At the r²SCAN level, an O atom (bonded to 2 Ga and 1 Zn; 3.46 Å from the defect) at an O vacancy (charge +2; the missing O was bonded to 2 Ga and 1 Zn; nearest metals Ga at 1.7 Å, Ga at 2.0 Å, Zn at 2.3 Å, Ga at 2.6 Å and Ga at 2.7 Å) in a-Ga-Zn-O (cation ratio Ga:Zn = 1:1) (remark: such values missed their lab check; a learned potential made the glass) shows a quadrupole coupling C_Q of ¹⁷O of -3.56 MHz and a field-gradient asymmetry η of 0.72. According to LAK on r2SCAN geometries, an O atom (bonded to 2 In and 1 Ga; 3.02 Å from the defect) at interstitial H (charge +1; as a hydroxyl; nearest metals Ga at 2.6 Å, In at 2.7 Å, In at 2.8 Å, In at 2.8 Å and Ga at 3.1 Å) in a-In-Ga-O (cation ratio In:Ga = 2:1) (remark: such values missed their lab check; a learned potential made the glass) has a quadrupole coupling C_Q of ¹⁷O of 2.85 MHz. According to r²SCAN, an O atom (bonded to 4 In at 2.05 to 2.28 Å) in amorphous form of In₂O₃ (defect-free, quenched sample 5) (remark: such values missed their lab check; a learned potential made the glass) has a quadrupole coupling C_Q of ¹⁷O of 2.62 MHz and a field-gradient asymmetry η of 0.64. At the r²SCAN level, an O atom (bonded to 2 Ga and 1 Zn; to 2 Ga and 2 Zn without the defect; 2.92 Å from the defect) at an O vacancy holding one H (charge +1; as H on metal; the missing O was bonded to 2 Ga and 1 Zn; nearest metals Ga at 1.7 Å, Zn at 2.0 Å, Ga at 2.9 Å, Zn at 3.1 Å and Ga at 3.4 Å) in a-Ga-Zn-O (cation ratio Ga:Zn = 1:5) (remark: such values missed their lab check; a learned potential made the glass; the sign means little, as η is near 1) shows a quadrupole coupling C_Q of ¹⁷O of 4.24 MHz and a field-gradient asymmetry η of 0.96. At the LAK on r2SCAN geometries level, an O atom (bonded to 1 In and 2 Ga; 3.37 Å from the defect) at an O vacancy holding one H (charge -1; as H on metal; the missing O was bonded to 2 In and 1 Ga; nearest metals Ga at 1.9 Å, In at 2.3 Å, In at 2.5 Å, In at 3.6 Å and Ga at 3.7 Å) in amorphous In-Ga oxide (In:Ga = 1:1) (remark: such values missed their lab check; a learned potential made the glass; it may ionize in a larger cell; metals trap two of the electrons, and in HSE06 such forms are almost never as stable as charge +1) shows a quadrupole coupling C_Q of ¹⁷O of 4.93 MHz. At the LAK on r2SCAN geometries level, an O atom (of a hydroxyl; neighbours Zn at 1.98 Å (which has 4 O), Zn at 2.10 Å (3 O), In at 2.44 Å (5 O); H at 0.976 Å; 0.98 Å from the defect) at two interstitial H from a split H2 (charge 0; as one H on metal and a hydroxyl; the metals nearest to either H are In at 1.7 Å, Zn at 2.4 Å, Zn at 2.4 Å, In at 2.8 Å and Zn at 3.4 Å) in low-density amorphous InGaZnO₄ (4.75 g/cm³) (remark: such values missed their lab check; a learned potential made the glass; the structure isn't a minimum in HSE06) shows a quadrupole coupling C_Q of ¹⁷O of -5.99 MHz and a field-gradient asymmetry η of 0.32. At the r²SCAN level, an O atom (bonded to 4 In; 3.88 Å from the defect) at interstitial H (charge -1; as H on metal; nearest metals In at 1.9 Å, In at 2.0 Å, In at 2.7 Å, In at 2.9 Å and In at 3.5 Å) in amorphous InGaZnO_x (In/Ga/Zn molar ratio 4/1/1) (remark: such values missed their lab check; a learned potential made the glass; usually not the lowest form at this charge; the sign means little, as η is near 1) shows a quadrupole coupling C_Q of ¹⁷O of 1.44 MHz and a field-gradient asymmetry η of 0.96. At the HSE06 on r2SCAN geometries level, an O atom (bonded to 2 In and 2 Zn at 1.87 to 2.26 Å) in a-In-Zn-O (cation ratio In:Zn = 2:1) (defect-free, quenched sample 6) (remark: such values missed their lab check; a learned potential made the glass) shows a quadrupole coupling C_Q of ¹⁷O of -2.43 MHz.